First-principles data

According to HISS, Si on Zr's site in monoclinic ZrO2 in P21/c (net spin 0 μB at charge 0 and 1 μB at charge -1, in a metastable form at charge -1) (remark: such values missed their lab check) has an optical ionization energy (vertical) for electron detrapping from charge -1 of 1.20 eV. At the HSE06 level, a lanthanum–hydrogen defect pair (La(Hf)–H(i)) in monoclinic HfO2 (spin-polarized, total moment 1 μB at charge state +1 and 0 μB at charge state 0, not the lowest-energy structure but a metastable one at charge state 0) (remark: the host also self-traps holes; such energies were too low in their lab check) shows a vertical hole photoionization energy of the defect in charge state +1 of 2.12 eV. According to r2SCAN, interstitial silicon (Si(i)) in 4H-SiC in P63mc, #186 (spin-polarized, total moment 1 μB at charge state -1 and 0 μB at charge state -2) (remark: one charge is never the lowest (negative U); such energies were too low in their lab check) has an optical ionization energy (vertical) for electron detrapping from charge -2 of 0.58 eV and a vertical emission energy for radiative hole capture at charge state -2 of 2.03 eV. According to DD-r2SCAN, a vacancy–fluorine defect pair (V(Ge)–F(i)) in diamond-cubic Ge (spin-polarized, total moment 2 μB at charge state -1 and 1 μB at charge state -2) (remark: the spin is unsure; such values missed their lab check) has an optical ionization energy (vertical) for electron detrapping from charge -2 of 0.31 eV, a vertical emission energy for radiative hole capture at charge state -2 of 0.40 eV and a vertical hole photoionization energy of the defect in charge state -1 of 0.66 eV. At the HSE06 level, substitutional nitrogen on the oxygen site (N(O)) in β-Ga2O3 (on O bonded to 3 Ga at 1.87 Å on average, magnetization 1 μB per cell at charge +2 and 0 μB per cell at charge +1, not the lowest-energy form at charge +2) (remark: one charge would lose its carrier to a band; the host also self-traps holes; such energies were too low in their lab check) shows a vertical hole photoionization energy of the defect in charge state +2 of 1.29 eV. According to DD-r2SCAN, substitutional hafnium on the aluminum site (Hf(Al)) in alpha-Al2O3 in R-3c, #167 (spin-polarized, total moment 1 μB at charge state 0 and 0 μB at charge state -1) (remark: a lower electronic state was found; such values missed their lab check) has an optical ionization energy (vertical) for electron detrapping from charge -1 of 4.01 eV and a vertical emission energy for radiative hole capture at charge state -1 of 6.14 eV. According to HISS, substitutional gallium on the hafnium site (Ga(Hf)) in ordered Hf0.5Zr0.5O2 in Pc, #7 (spin-polarized, total moment 2 μB at charge state +1 and 1 μB at charge state 0, not the lowest-energy structure but a metastable one at charge state +1) (remark: the same atoms are lower as another defect; the host also self-traps holes; such values missed their lab check) has a vertical hole photoionization energy of the defect in charge state +1 of 2.40 eV. At the HISS level, a vacancy of In in zinc-blende InP in F-43m (net spin 1 μB at charge -2 and 0 μB at charge -3) (remark: such values missed their lab check) shows an optical ionization energy (vertical) for electron detrapping from charge -3 of 0.89 eV, a vertical emission energy for radiative hole capture at charge state -3 of 0.84 eV and a vertical hole photoionization energy of the defect in charge state -2 of 1.72 eV. According to DD-r2SCAN, a vacancy of Ga in CuAu-I ordered InGaAs2 in P-4m2 (net spin 1 μB at charge -2 and 0 μB at charge -3) (remark: such values missed their lab check) has an optical ionization energy (vertical) for electron detrapping from charge -3 of 0.18 eV and a vertical emission energy for radiative hole capture at charge state -3 of 0.47 eV. At the HSE06 level, substitutional antimony on the gallium site (Sb(Ga)) in InGaZnO4 in P2/m, #10 (cation-ordered structure, total magnetic moment 1 μB for q = +1 and 0 μB for q = 0) (remark: one charge is never the lowest (negative U); such energies were too low in their lab check) shows an optical ionization energy (vertical) for electron detrapping from charge 0 of 1.65 eV and a vertical emission energy for radiative hole capture at charge state 0 of 1.37 eV. At the HSE06 level, an antimony-vacancy complex (Sb(Si)–V(Si)) in diamond cubic Si (spin-polarized, total moment 1 μB at charge state 0 and 0 μB at charge state -1, not the lowest-energy structure but a metastable one at charge state 0) (remark: the spin is unsure; may be a broken-symmetry spin state; it has rearranged away from the named sites; a lower electronic state was found; such energies were too low in their lab check) shows an optical ionization energy (vertical) for electron detrapping from charge -1 of 0.62 eV and a vertical emission energy for radiative hole capture at charge state -1 of 0.52 eV. According to HISS, a carbon interstitial defect (C(i)) in α-quartz SiO2 (spin-polarized, total moment 1 μB at charge state -1 and 0 μB at charge state -2) (remark: such values missed their lab check) has an optical ionization energy (vertical) for electron detrapping from charge -2 of 2.66 eV and a vertical emission energy for radiative hole capture at charge state -2 of 6.31 eV. At the r2SCAN level, Y on La's site in hexagonal La2O3 in P-3m1 (net spin 0 μB at charge 0 and 1 μB at charge -1) (remark: one charge would lose its carrier to a band; such energies were too low in their lab check) shows an optical ionization energy (vertical) for electron detrapping from charge -1 of 0.74 eV. According to r2SCAN, substitutional germanium on the silicon site (Ge(Si)) in β-Si3N4 in P63/m, #176 (spin-polarized, total moment 0 μB at charge state 0 and 1 μB at charge state -1) (remark: one charge is never the lowest (negative U); such energies were too low in their lab check) has an optical ionization energy (vertical) for electron detrapping from charge -1 of 1.67 eV and a vertical emission energy for radiative hole capture at charge state -1 of 3.32 eV. According to r2SCAN, substitutional copper on the indium site (Cu(In)) in bixbyite In2O3 in Ia-3, #206 (on In bonded to 6 O at 2.19 Å on average, magnetization 2 μB per cell at charge 0 and 1 μB per cell at charge -1, not the lowest-energy form at charge 0) (remark: such energies were too low in their lab check) has an optical ionization energy (vertical) for electron detrapping from charge -1 of 1.08 eV. At the HISS level, gallium on the nitrogen site (Ga(N)) in wurtzite GaN in P63mc, #186 (spin-polarized, total moment 1 μB at charge state -1 and 0 μB at charge state -2) (remark: such values missed their lab check) shows an optical ionization energy (vertical) for electron detrapping from charge -2 of 1.05 eV and a vertical emission energy for radiative hole capture at charge state -2 of 3.01 eV. According to HSE06, a hafnium substitutional (Hf(C)) in C in Fd-3m, #227 (spin-polarized, total moment 0 μB at charge state 0 and 1 μB at charge state -1) (remark: such energies were too low in their lab check) has an optical ionization energy (vertical) for electron detrapping from charge -1 of 0.33 eV and a vertical emission energy for radiative hole capture at charge state -1 of 4.97 eV.